Computed values

r²SCAN run on As_Ga close to the Al2O3–GaAs(001) interface, GaAs As-terminated, 8.1 Å into the GaAs from interface 2, lower As-terminated (001) GaAs surface against Al2O3, 4 As nearest neighbours (remark: one site in one model; the same calculation in HSE06 missed its lab check) finished: energy of the +2/+1 transition level relative to the valence-band edge of GaAs = 0.07 eV, energy of the +1/0 transition level relative to the valence-band edge of GaAs = 0.44 eV
HISS run on H_i in the interface region of HfO2 on Ga-terminated GaAs(001), 2.5 Å into the GaAs from interface 2, the lower cation-terminated (001) face of GaAs against HfO2, bonded to 1 As at charge +1, bonded to 1 Ga at charge -1 (remark: one site in one model; a metastable level in HSE06; the same calculation in HSE06 missed its lab check) finished: energy of the +1/0 transition level relative to the valence-band edge of GaAs = 1.40 eV, energy of the 0/-1 transition level relative to the valence-band edge of GaAs = 0.49 eV
r²SCAN run on As vacancy near the interface of pseudomorphic Al0.25Ga0.75As on GaAs(001), 0.7 Å from interface 1 on the GaAs side, site with 4 Ga neighbors (remark: one site in one model; the same calculation in HSE06 missed its lab check) finished: energy of the +1/-1 transition level relative to the valence-band edge of GaAs = 0.45 eV